Simulation summary

| Formula | Space group | System | Theory | Remark | Result |
|---|---|---|---|---|---|
| CaCuBi | F-43m | - | HSE06 | doubtful: it includes the strain energy of another functional's geometry | formation energy from the elements -0.58 eV atom⁻¹ |
| tetragonal cesium thallium chloride (Cs₂TlCl₅) | I4mm | neutral V_Tl, 32-atom cell | HSE06 | doubtful | computed max. energy gap near EF 1.548 eV |
| Hf2PdAg3 | P4mm | neutral Ag-on-Hf antisite (next to 9 Ag and 1 Pd), 24-atom cell | HSE06 | - | average DOS within approximately ±0.4 eV of the Fermi level 0.316 states/eV per atom |
| Hf3Si2 | P4/mbm | (100) surface, 10.5 Å film | BEEF-vdW | doubtful: it includes the strain energy of another functional's geometry | surface energy σ 2.50 J/m² |
| ScCu3Ga2 | P63/mmc | neutral H interstitial, 36-atom cell, from the pure elements | GGA-PBEsol | - | ΔEf -0.29 eV |
| Ba3ZrRu2O9 | P63/mmc | W substituting for Ru, 1 in 4 | revTPSS | - | average DOS within approximately ±0.4 eV of the Fermi level 0.345 states/eV per atom |
| La3CuSiS7 | P63 | O substituting for S (site 2 of 3), 1 in 14 | r2SCAN0 | - | computed max. energy gap near EF 3.897 eV; computed energy gap between occupied and unoccupied states 3.897 eV |
| monoclinic Sn₂Ge₄TeS₅ | Pm | - | GGA-PBEsol | - | mass per unit volume 4.805 g/cm^3; average nearest-neighbour interatomic distance 2.489 angstrom; lattice parameter a 5.793 angstrom; unit cell dimension b 3.801 angstrom; length of lattice vector c 12.88 angstrom; conventional unit cell angle β 96.11 deg |
| TaNb4Ga3 | I4/mcm | (101) surface, 6.8 Å film | GGA-PBEsol | - | surface energy σ 2.38 J/m² |
| Al6Te5Se3 | Pm | - | rev-vdW-DF2 | - | average distance from Se to its 3 nearest neighbors 2.605 angstrom; average distance from Te to its 3 nearest neighbors 2.721 angstrom |
| orthorhombic zirconium indium nitride (Zr₃InN) | Cmcm | C_N, 1 in 6 | GGA-PBEsol | - | substitution energy E_sub 1.96 eV |
| triclinic ordered GaP₀.₆₂₅As₀.₃₇₅ | P1 | neutral V_P (site 5 of 5), 32-atom cell, from the pure elements | HSE06 | doubtful: it includes the strain energy of another functional's geometry | ΔEf 3.82 eV |